Simulation summary

| Compound | System | Theory | Remark | Result |
|---|---|---|---|---|
| bare W(110) | reaction [C7H17NO2Si]H* + Hf(NMe2)4 → [C7H17NO2Si]Hf(NMe2)3* + HNMe2 (Hf(NMe2)4 = tetrakis(dimethylamido)hafnium) at a full inhibitor layer of (3-aminopropyl)triethoxysilane (bound by APTES → SiC7H18NO2* + C2H5O*; 1.3 per nm²), 1.48 nm² cell, gas at 10 Pa | transition-state theory on r²SCAN+rVV10 | not checked against measurements; the reference layer relaxed to a lower form; with estimated vibrations | log10 of the rate constant of desorption of the gaseous product in s⁻¹ (250 °C) 11.0; log10 of the reaction probability per collision (250 °C) -11.2 |
| amorphous Al2O3 surface with an OH density of 7.2 nm⁻² | reaction O-H* + AsH3 → O-AsH2* + H2 (with that O pulled off the surface in the product's settled form, so that the unit has no bond to the surface), surface cell area 1.11 nm², p = 10 Pa | transition-state theory on ωB97M-V//r²SCAN+rVV10 | not checked against measurements; a product has no bond to the surface, and might desorb; includes a surface proton's move; one patch of a glass that a learned potential made; the slab has a lower form | log10 of the rate constant of desorption of the gaseous product in s⁻¹ (250 °C) 12.9 |
| methylated a-SiO2 slab modeling SiOCH, bearing 2.8 Si-CH3 groups and 1.4 OH groups per nm² | reaction AlH3(NMe3) → AlH3* + NMe3 (AlH3(NMe3) = trihydrido(trimethylamine)aluminium) at a full inhibitor layer of (dimethylamino)trimethylsilane (bound by SiMe3(NMe2) + H* → SiC3H9* + C2H7N; 0.7 per nm²), surface cell area 1.45 nm², p = 10 Pa | transition-state theory on ωB97M-V//r²SCAN+rVV10 | not checked against measurements; one patch of a glass that a learned potential made; the slab may have a lower form; with estimated vibrations | log10 of the rate constant of desorption of the gaseous product in s⁻¹ (250 °C) 12.8 |
| monoclinic HfO2(-111) chlorinated to 2.3 Cl/nm² at terminal sites and 6.9 Cl/nm² at bridging sites | reaction Cl* + Hf(OtBu)4 → OtBu* + HfCl(OtBu)3 (Hf(OtBu)4 = tetrakis(tert-butoxo)hafnium), surface cell area 1.31 nm², p = 10 Pa | transition-state theory on optB88-vdW//r²SCAN+rVV10 | not checked against measurements; includes the strain of a crowded layer | log10 of the rate constant of desorption of the gaseous product in s⁻¹ (250 °C) 10.6 |
| clean Cu(111) surface | reaction [C4H9S]* + TiI4 → I* + [C4H9S]TiI3 at a full inhibitor layer of butanethiol (bound by BuSH → C4H9S* + ½ H2; 6.1 per nm²), less one molecule per cell,, surface cell area 1.48 nm², p = 10 Pa | transition-state theory on optB88-vdW//r²SCAN+rVV10 | not checked against measurements; the separated products may be too high; with estimated vibrations | log10 of the rate constant of desorption of the gaseous product in s⁻¹ (400 °C) 12.6 |
| amorphous TiO2 with 4.1 OH per nm² | reaction O-H* + Ru(EtCp)(NC4H4) → O-Ru(EtCp)* + pyrrole (Ru(EtCp)(NC4H4) = (ethylcyclopentadienyl)(pyrrolyl)ruthenium), 1.46 nm² cell, gas at 10 Pa | transition-state theory on rev-vdW-DF2//r²SCAN+rVV10 | not checked against measurements; one patch of a glass that a learned potential made | log10 of the rate constant of desorption of the gaseous product in s⁻¹ (250 °C) 10.3 |
| bare (100) face of TiN | reaction [C4H9S]* + ZnEt2 → Et* + [C4H9S]ZnEt (ZnEt2 = diethylzinc) at a full inhibitor layer of butanethiol (bound by BuSH → C4H9S* + ½ H2; 5.6 per nm²), less one molecule per cell,, surface cell area 1.78 nm², p = 10 Pa | transition-state theory on r²SCAN+rVV10 | not checked against measurements; the reference layer relaxed to a lower form; with estimated vibrations | log10 of the rate constant of desorption of the gaseous product in s⁻¹ (250 °C) 8.9; log10 of the reaction probability per collision (250 °C) -9.3 |
| clean Ru(0001) surface | reaction C2H5S* + H2O → C2H6S + OH* at a full inhibitor layer of diethyl sulfide (bound by Et2S → C2H5S* + C2H5*; 2.5 per nm²), surface cell area 1.57 nm², p = 10 Pa | transition-state theory on r²SCAN+rVV10 | this method missed its lab check on layers' densities and losses; the reference surface relaxed to a lower form | log10 of the rate constant of desorption of the gaseous product in s⁻¹ (250 °C) 6.1; log10 of the reaction probability per collision (250 °C) -16.3 |
| β-Si3N4(0001) with 6.0 Si-H/nm² and 6.0 NH/nm² | reaction Ru(dmbd)(CO)3 → Ru(dmbd)(CO)2* + CO (Ru(dmbd)(CO)3 = tricarbonyl(2,3-dimethylbutadiene)ruthenium), surface cell area 1.50 nm², p = 10 Pa | transition-state theory on optB88-vdW//r²SCAN+rVV10 | not checked against measurements | log10 of the rate constant of desorption of the gaseous product in s⁻¹ (250 °C) 13.0 |
| Si(100)-2×1:H, with a single H on every dimer atom | reaction [C4H9O3P]H* + Ru(EtCp)2 → [C4H9O3P]Ru(EtCp)* + EtCpH (Ru(EtCp)2 = bis(ethylcyclopentadienyl)ruthenium) at a full inhibitor layer of butylphosphonic acid (bound by BuPO3H2 + H* → PC4H10O3* + H2; 5.1 per nm²), less one molecule per cell,, surface cell area 1.18 nm², p = 10 Pa | transition-state theory on optB88-vdW//r²SCAN+rVV10 | not checked against measurements; with estimated vibrations | log10 of the rate constant of desorption of the gaseous product in s⁻¹ (250 °C) 9.8 |
| hydroxylated monoclinic ZrO2(-111) with 4.5 bridging OH nm⁻² | reaction [C4H10O3P]H* + Hf(NMe2)4 → [C4H10O3P]Hf(NMe2)3* + HNMe2 (Hf(NMe2)4 = tetrakis(dimethylamido)hafnium) at a full inhibitor layer of butylphosphonic acid (bound by BuPO3H2 + OH* → PC4H10O3* + H2O; 4.5 per nm²), less one molecule per cell,, surface cell area 1.33 nm², p = 10 Pa | transition-state theory on ωB97M-V//r²SCAN+rVV10 | not checked against measurements; a chelated product may be lower; the reference layer relaxed to a lower form; with estimated vibrations | log10 of the rate constant of desorption of the gaseous product in s⁻¹ (250 °C) 6.7 |